formula	space group	case	functional	remark	electron band mass [m_0]
K$_{4}$F$_{3}$Br	Pmmm	-	r2SCAN	-	0.51
BiScPb$_{2}$O$_{6}$	Fm$\bar{3}$m	fixed Pb$_{2}$ScNbO$_{6}$ cell	r2SCAN	-	0.39
Pt$_{2}$ZrS$_{4}$Se$_{2}$	P3m1	-	LDA	doubtful: the gap is so narrow that the bands may be inverted	0.48
BaP$_{2}$O$_{4}$H$_{4}$	Ccce	ε = +1% along [001], all other strain components zero	r2SCAN+D3(BJ)	-	0.72
LiCdCl3	Cmc21	-	rev-vdW-DF2	-	0.44
BaSr3Zr4O12	Amm2	-	SG4	-	0.63
C$_{2}$H$_{7}$N$_{3}$O$_{2}$	P$\bar{1}$	-	optB86b-vdW	-	3.26
CdBeGe$_{2}$P$_{4}$	I$\bar{4}$	-	GLLB-SC	-	0.28
Al7PAs2Sb4	R3m	-	PBEsol	-	0.13
BeLi$_{2}$SiTe$_{4}$	P1	+4.5% biaxial (001) strain at constant perpendicular cell length	PBEsol+D3	-	0.46
BiInSe$_{2}$	R3m	+1.5% uniaxial strain parallel to [1$\bar{1}$00]	HSE06	-	0.23
ZrAl$_{2}$BaO$_{6}$	R32	-	PBEsol	doubtful: two programs disagree under PBEsol	1.44
Bi$_{2}$SrO$_{6}$	P$\bar{3}$1m	under 7.5 GPa pressure	r2SCAN	-	0.39
La$_{2}$OSeF$_{2}$	R$\bar{3}$m	under 8 GPa pressure	r2SCAN	-	1.36
TlCs$_{3}$F$_{4}$	R3m	-	EV93	-	0.68
S	C2/c	under 4 GPa pressure	HSE06+D3	doubtful	0.79
ScPS4	P-1	-2.25% biaxial strain in the (001) plane	r2SCAN+D3(BJ)	-	1.01
AlIn$_{2}$P$_{2}$As	P3m1	-	r2SCAN	-	0.10
GeBi$_{2}$Te$_{4}$	R$\bar{3}$m	(10$\bar{1}$0) in-plane biaxial strain of +1%	HSE06	-	0.12
SiHBr$_{3}$	P6$_{3}$	-	LDA	-	0.82
C11H17NO3	P1	-	r2SCAN+D3(BJ)	doubtful	4.46
As$_{2}$SSe$_{2}$	C2/m	under 1 GPa pressure	HSE06+D3(BJ)	-	0.16
ordered Mg$_{0.5}$Zn$_{1.5}$PbTe$_{3}$	P3m1	-	HLE16	-	0.81
cubic TaScPb$_{2}$O$_{6}$	-	-	LDA	-	0.26
InTlPt$_{4}$Hf$_{4}$Sb$_{2}$	I$\bar{4}$	-	PBEsol	doubtful	0.73
1T-Sc2CCl2	P-3m1	-	rVV10	-	0.56
ordered H$_{3}$In$_{0.5}$Ga$_{0.5}$NF$_{3}$	Cm	(001) in-plane biaxial strain of -2%	PBEsol	-	0.55
alpha-CF$_{4}$	C2/c	under 3 GPa pressure	r2SCAN+D3(BJ)	-	0.65
AgRbCsAs	P2$_{1}$/m	fixed CsRbAgSb cell	TASK	doubtful	0.58
ordered Cd$_{0.5}$Mg$_{0.5}$Se$_{0.5}$Te$_{0.5}$	R3m	-	LDA	-	0.12
SeOH$_{2}$	Pca2$_{1}$	under 1.5 GPa pressure	rev-vdW-DF2	-	0.37
ZrSn2S4Se2	Cm	+1.6% uniaxial strain along [010]	rev-vdW-DF2	-	0.47